r2SCAN gives MgCdZn₂O₄ (Pm, no. 6) (remark: doubtful: it includes the strain energy of another functional's geometry) a formation energy per atom of -1.8 eV atom⁻¹. r2SCAN+D3(BJ) gives substitutional Zr on the Ti site in TiNbB₂ (Amm2, no. 38) (site fraction 1/7) a ΔE_sub of 0.7 eV. r2SCAN gives substitutional F on the O site in KTaO₃ (potassium metatantalate) (Pm-3m, no. 221) (site fraction 1/21) a length of lattice vector a of 4.001 Å, an average bond length at the dopant site (2 nearest neighbors) of 2.205 Å and a change in average atomic volume of 0.808 %. PBE gives Ag substituting for Cu in CdCuF4 (I4/mcm) (1 in 4) a ΔE_sub of 1.4 eV. PBE gives CdHgZn₂S₄(11-20) surface (P3m1, no. 156) (d_slab = 6.0 Å) an EA of 4.2 eV. PBEsol+D3 gives trigonal tellurium (+1% biaxial strain in the (0001) plane) a calculated energy separation between the highest filled and lowest empty states of 0.059 eV. PBEsol predicts that the (010) surface of FeB-type YPt (Pnma) (6.7 Å film) has a surface energy γ of 1.5 J/m². PBEsol predicts that InGaAl₁₀As₁₂ (Amm2, no. 38) (remark: doubtful) has a relative permittivity εr (electronic contribution, averaged over directions) of 10.14 and a static refractive index n(0) averaged over directions of 3.185.